Simulation summary

| Formula | Space group | System | Theory | Remark | Result |
|---|---|---|---|---|---|
| Sr2SmMgN3 | C2/m | - | r²SCAN | 4f moments left out | net magnetic moment μ 0.00 μB/atom |
| BiGaO2 | P-3 | - | r²SCAN+rVV10 | - | computed Eg 0.00 eV |
| ThMn3Au2 | P6/mmm | - | r²SCAN | - | density 11.23 g/cm3; energy relative to competing phases 26 meV per atom; cohesive energy per atom 4.12 eV atom⁻¹; Fermi-level density of states 0.51 per eV per atom |
| Cs5KAsI3 | C2/m | - | r²SCAN | - | ΔHf -1.23 eV atom⁻¹ |
| YBiIrSe5 | P21/m | - | r²SCAN+rVV10 | - | net magnetic moment μ 0.00 μB/atom |
| Fe6CoPt | No. 123 | double counting: fixed, bands: pbesol, kelvin: 600 | PBEsol+DMFT at 600 K with a fixed double counting, paramagnetic | - | charge gap of the paramagnetic DMFT solution 0.0 eV; largest long-lived local moment along one axis in paramagnetic DMFT 2.32 μ_B; maximum root-mean-square z component of the instantaneous local moment in DMFT 2.63 μ_B |
| CoPd7Si4 | No. 189 | - | r²SCAN | the magnetic order is undecided | net magnetic moment μ 0.04 μB/atom |
| SrBiRuO6 | P312 | - | r²SCAN | - | B0 92 GPa |